Formula, Space group, Functional, Real permittivity ε′ at 633 nm, Imaginary dielectric function ε2(633 nm)
Na3Au2Sn4, C2/m, r2SCAN, 15, 22
C8H4CuN4NiS4, P42/mmc, r2SCAN+rVV10, 2.9, 1.2
Sr3RhZn, Pmmn, r2SCAN, -1.4, 13
Ga7Sr, C2/m, r2SCAN, -14, 38
Bi2Sc4N, I4/mmm, r2SCAN, 4.2, 7.5
AuTiSi2, Cmcm, r2SCAN, 7.6, 27
GaIrFeMn, F-43m, r2SCAN, 6.3, 22
AgTmGe, P-62m, r2SCAN, 7.8, 19
Pt3SrAs, I4mm, r2SCAN, -1.2, 17
BaSrCu4, Immm, r2SCAN, -3.8, 12
NbHf2Ge, P4/mmm, r2SCAN, 3.9, 21
Cu2ScSi3, C2/m, r2SCAN, 3.6, 27
TaNbAu2, Cmm2, r2SCAN, -2.5, 22
ZnPtRhTi, F-43m, r2SCAN, 6.4, 18
Pt3Au3Te8, R-3m, r2SCAN+rVV10, 1.3, 15
PdNa3As3, C2/m, r2SCAN, 5.1, 5.4
Zn4Ni3Sc2, Fmmm, r2SCAN, -11, 22
Al4Zr5, P63/mcm, r2SCAN, -0.84, 20
Co2HfB2, I4/mmm, r2SCAN, 0.77, 26
Nb4CaO6, P4/mmm, r2SCAN, 8.2, 13
IrRh2Mo, Cmcm, r2SCAN, 11, 52
Zr6Ni16Si7, Fm-3m, r2SCAN, 4.3, 25
AlZnTi4O2, P-6m2, r2SCAN, -0.62, 23
Bi2SnRh3, Cmcm, r2SCAN, -6.2, 13
CuPt6W, P4/mmm, r2SCAN, -11, 55
Pt3Al, Pm-3m, r2SCAN, 14, 39
CoPt2Se6, C2/m, r2SCAN+rVV10, 13, 13
GaAu4Ag, Imma, r2SCAN, -18, 8.3
Zr4CaSe8, R-3m, r2SCAN+rVV10, 10, 5.7
Al3Pt2Ca2, C2/m, r2SCAN, -4.1, 13
BiGa2Zn2, I4/mmm, r2SCAN, -44, 37
Al3AgLa12, P4/mmm, r2SCAN, -15, 28